{"compound": "palladium diselenide monolayer supported on indium (101)", "method": "r2SCAN+rVV10", "unrelaxed interfacial cleavage energy [J/m^2]": 0.635, "interfacial spacing [Å]": 2.68, "WF of the contact [eV]": 3.94, "sheet-induced vacuum level shift [eV]": 0.519}
{"compound": "Ca4Au3Pb", "space_group": "#123", "method": "DFT-PBEsol", "volumetric mass density [g/cm3]": 8.22, "formation energy with respect to competing phases [meV atom⁻¹]": 15, "DOS at EF [per eV per atom]": 0.56}
{"compound": "gallium arsenide (110)/gallium(III) selenide (010) heterointerface", "method": "r2SCAN+rVV10 with HSE06 band edges", "band offset VBM(GaAs) − VBM(Ga2Se3) [eV]": 1.10, "band offset CBM(GaAs) − CBM(Ga2Se3) [eV]": 0.348}
{"compound": "magnesium hydride (110) with a beryllium oxide (10-10) overlayer, fit 3", "method": "r2SCAN+rVV10", "work of separation W_sep [J/m^2]": 0.942, "shortest interatomic distance across the interface [Å]": 1.47, "interfacial dipole [eV]": -0.659}
{"compound": "Ta6C2N", "space_group": "#149", "method": "DFT-r2SCAN", "average volume per atom [Å^3/atom]": 14}
{"compound": "magnesium oxide (100) with a zirconium tritelluride (001) overlayer", "method": "r2SCAN+rVV10", "shortest interatomic distance across the interface [Å]": 3.31, "interfacial dipole [eV]": -0.0846}
{"compound": "BaB2Se6 (001) with a tantalum carbide (100) overlayer", "method": "r2SCAN+rVV10", "remark": "this method failed a lab check: work of separation", "work of separation W_sep [J/m^2]": 0.641}
{"compound": "Ta(110) on Sr-ended SrZrO3(101) (orthorhombic perovskite structure)", "method": "r2SCAN+rVV10", "remark": "this method failed a lab check: a work of adhesion's change between two substrates", "work of separation W_sep [J/m^2]": 1.43, "work of adhesion (capped at twice the metal surface energy) [J/m^2]": 1.43, "contact angle θ [degrees]": 120}
{"compound": "Ge0.90625Si0.09375/silicon heterojunction grown on Si0.75Ge0.25(001)", "method": "HSE06 + SOC", "band offset CBM(Si) − CBM(Si0.09375Ge0.90625) [eV]": -0.500, "band offset VBM(Si0.09375Ge0.90625) − VBM(Si) [eV]": 0.827, "calculated Eg(Si0.09375Ge0.90625) [eV]": 0.634, "calculated Eg(Si) [eV]": 0.961}
{"compound": "zirconium (0001)/Sr-terminated strontium zirconate (010) stack", "method": "r2SCAN+rVV10", "interfacial separation [Å]": 2.53}
{"compound": "calcium sulfide (100) with an iron (100) overlayer", "method": "r2SCAN+rVV10", "remark": "this method failed a lab check: work of separation", "work of separation W_sep [J/m^2]": 0.733}
{"compound": "lithium iodide (100)/rhombohedral indium monoselenide (0001) heterointerface", "method": "r2SCAN+rVV10 with HSE06 band edges", "band offset VBM(LiI) − VBM(InSe) [eV]": -0.538, "band offset CBM(LiI) − CBM(InSe) [eV]": 3.30}